{"compound": "CaPtSi", "space_group": "P213", "system": "(001) surface, 6.3 Å film", "method": "r²SCAN", "work function Φ [eV]": 3.8}
{"compound": "Pt2B (platinum boride)", "system": "slab cut parallel to the (10-11) plane, ca. 10 Å thick, outermost platinum exchanged for palladium", "method": "r²SCAN", "work function Φ [eV]": 5.0}